The band of the symmetric N-H stretch of weakly hydrogen-bonded NH2 bonded to Si (one mode per cell) at the reacting site after the step N-H* + MoO2Cl2 → N-MoO2Cl* + HCl on dimerized Si(100)-(2×1) slab with one Si–NH₂ and one Si–H bond per dimer (all Si–NH₂ on the same side of the row) (simulation cell of 1.2 nm²) was studied in rev-vdW-DF2 (remark: the product may have lower forms), where its harmonic frequency equals 3402 cm^-1. The band of the bend of OH bonded to Si (mixed with the Si-O stretch of OH bonded to Si; the 3rd highest in wavenumber of 3 such; 2 modes per cell) at the reacting site before the step O-H* + SiH3(NiPr2) → O-SiH3* + HNiPr2 on amorphous SiO₂ surface model (OH coverage = 4.1 nm⁻²) (simulation cell of 1.5 nm²) was studied in rev-vdW-DF2 (remark: such values missed their lab check in r2SCAN+rVV10; one small patch, and a learned potential made the glass; less sure, as it couples to atoms that were held), where its intensity-weighted mean harmonic frequency equals 847 cm^-1.